{"formula": "ThHTeBr", "sg": "R3m, #160", "xc": "r2SCAN+rVV10", "average Bader charge of Th [e]": 2.14, "average Bader charge of H [e]": -0.61, "average Bader charge of Te [e]": -0.88, "average Bader charge of Br [e]": -0.66}
{"formula": "Ba2Sb2O2Se3", "sg": "C2/m, #12", "xc": "r2SCAN+rVV10", "average Bader charge of Ba [e]": 1.52, "average Bader charge of Sb [e]": 1.34, "average Bader charge of O [e]": -1.34, "average Bader charge of Se [e]": -1.02}
{"formula": "Na2Pu2O7", "sg": "P21/m", "xc": "r2SCAN+U", "average Bader charge of Na [e]": 0.91, "average Bader charge of Pu [e]": 2.66, "average Bader charge of O [e]": -1.02}
{"formula": "CuLa2Si", "sg": "Amm2, #38", "xc": "r²SCAN", "average Bader charge of La [e]": 1.20, "average Bader charge of Cu [e]": -0.98, "average Bader charge of Si [e]": -1.42}
{"formula": "Mg2Ba13", "sg": "P-1, #2", "xc": "r²SCAN", "average Bader charge of Ba [e]": 0.26, "average Bader charge of Mg [e]": -1.62}
{"formula": "Sn6InSr2", "sg": "Immm, #71", "xc": "r²SCAN", "average Bader charge of Sr [e]": 1.33, "average Bader charge of In [e]": 0.11, "average Bader charge of Sn [e]": -0.46}
{"formula": "Y3PS6", "sg": "Cmc21", "xc": "r²SCAN", "average Bader charge of Y [e]": 2.05, "average Bader charge of P [e]": 0.87, "average Bader charge of S [e]": -1.17}
{"formula": "PtTi4C2", "sg": "Cmcm, #63", "xc": "r²SCAN", "average Bader charge of Ti [e]": 1.53, "average Bader charge of Pt [e]": -2.10, "average Bader charge of C [e]": -2.02}
{"formula": "YRhGa", "sg": "Pnma", "xc": "r²SCAN", "average Bader charge of Y [e]": 1.65, "average Bader charge of Rh [e]": -1.51, "average Bader charge of Ga [e]": -0.14}
{"formula": "InAu2Sr", "sg": "R-3m, #166", "xc": "r²SCAN", "average Bader charge of Sr [e]": 1.46, "average Bader charge of Au [e]": -0.96, "average Bader charge of In [e]": 0.47}
{"formula": "GaAgBaGe2", "sg": "I-4m2, #119", "xc": "r²SCAN", "average Bader charge of Ba [e]": 1.26, "average Bader charge of Ag [e]": -0.28, "average Bader charge of Ga [e]": 0.08, "average Bader charge of Ge [e]": -0.53}
{"formula": "TiRuAl", "sg": "Cmcm", "xc": "r²SCAN", "average Bader charge of Ti [e]": 1.17, "average Bader charge of Ru [e]": -2.05, "average Bader charge of Al [e]": 0.88}
{"formula": "Nb4BBi2", "sg": "I4/m, #87", "xc": "r²SCAN", "average Bader charge of Nb [e]": 0.71, "average Bader charge of B [e]": -1.23, "average Bader charge of Bi [e]": -0.81}
{"formula": "Bi2TlNa2Rb3", "sg": "P3m1, #156", "xc": "r2SCAN+rVV10", "average Bader charge of Rb [e]": 0.67, "average Bader charge of Na [e]": 0.76, "average Bader charge of Tl [e]": -0.08, "average Bader charge of Bi [e]": -1.73}
{"formula": "Cu2RhMgSc4", "sg": "R-3m, #166", "xc": "r²SCAN", "average Bader charge of Sc [e]": 1.40, "average Bader charge of Mg [e]": 1.02, "average Bader charge of Rh [e]": -2.30, "average Bader charge of Cu [e]": -2.17}
{"formula": "AgCrTi", "sg": "P4/nmm, #129", "xc": "r²SCAN", "average Bader charge of Ti [e]": 0.99, "average Bader charge of Cr [e]": -0.51, "average Bader charge of Ag [e]": -0.48}
{"formula": "Ti5HfC5", "sg": "C2/m, #12", "xc": "r²SCAN", "average Bader charge of Hf [e]": 2.02, "average Bader charge of Ti [e]": 1.57, "average Bader charge of C [e]": -1.97}
{"formula": "NiErGe2", "sg": "Cmcm, #63", "xc": "r²SCAN", "average Bader charge of Er [e]": 1.65, "average Bader charge of Ni [e]": -0.60, "average Bader charge of Ge [e]": -0.52}
{"formula": "C13H17NO3", "sg": "P-1, #2", "xc": "r2SCAN+rVV10", "average Bader charge of C [e]": 0.22, "average Bader charge of H [e]": 0.11, "average Bader charge of O [e]": -1.22, "average Bader charge of N [e]": -1.17}
{"formula": "LaCuAuIn", "sg": "F-43m", "xc": "r²SCAN", "average Bader charge of La [e]": 1.48, "average Bader charge of Cu [e]": -0.46, "average Bader charge of Au [e]": -1.11, "average Bader charge of In [e]": 0.09}
{"formula": "Ba3Ga4Ge2", "sg": "C2/m", "xc": "r²SCAN", "average Bader charge of Ba [e]": 1.22, "average Bader charge of Ga [e]": -0.43, "average Bader charge of Ge [e]": -0.97}
{"formula": "V8Tl2O21", "sg": "C2/m, #12", "xc": "r²SCAN", "average Bader charge of Tl [e]": 0.89, "average Bader charge of V [e]": 2.31, "average Bader charge of O [e]": -0.97}
{"formula": "MgYbF4", "sg": "C2/c, #15", "xc": "r²SCAN", "average Bader charge of Yb [e]": 1.72, "average Bader charge of Mg [e]": 1.79, "average Bader charge of F [e]": -0.88}
{"formula": "AlZn3Zr2", "sg": "Pmm2, #25", "xc": "r²SCAN", "average Bader charge of Zr [e]": 1.31, "average Bader charge of Zn [e]": -0.96, "average Bader charge of Al [e]": 0.27}
{"formula": "Ca2Ni3Ge5", "sg": "Ibam", "xc": "r²SCAN", "average Bader charge of Ca [e]": 1.38, "average Bader charge of Ni [e]": -0.40, "average Bader charge of Ge [e]": -0.31}
{"formula": "AlGaO2", "sg": "R-3m, #166", "xc": "r²SCAN", "average Bader charge of Ga [e]": 0.67, "average Bader charge of Al [e]": 2.59, "average Bader charge of O [e]": -1.63}
{"formula": "Y2Cr3O12", "sg": "Fddd", "xc": "r²SCAN", "average Bader charge of Y [e]": 2.33, "average Bader charge of Cr [e]": 2.20, "average Bader charge of O [e]": -0.94}
{"formula": "Sr3Pd2Pt2Ga4", "sg": "P-3m1", "xc": "r²SCAN", "average Bader charge of Sr [e]": 1.40, "average Bader charge of Pd [e]": -1.01, "average Bader charge of Pt [e]": -1.53, "average Bader charge of Ga [e]": 0.22}
{"formula": "Fe6O5F7", "sg": "P1, #1", "xc": "r2SCAN+U", "average Bader charge of Fe [e]": 1.93, "average Bader charge of O [e]": -1.21, "average Bader charge of F [e]": -0.79}
{"formula": "SnZn3Ba2Ge4", "sg": "P-4m2, #115", "xc": "r²SCAN", "average Bader charge of Ba [e]": 1.27, "average Bader charge of Zn [e]": 0.09, "average Bader charge of Sn [e]": 0.06, "average Bader charge of Ge [e]": -0.71}
{"formula": "Y2RuAg", "sg": "P4/mmm", "xc": "r²SCAN", "average Bader charge of Y [e]": 1.56, "average Bader charge of Ru [e]": -1.79, "average Bader charge of Ag [e]": -1.32}
{"formula": "CrNi2Pd", "sg": "P4/mmm", "xc": "r²SCAN", "average Bader charge of Cr [e]": 0.91, "average Bader charge of Ni [e]": -0.14, "average Bader charge of Pd [e]": -0.64}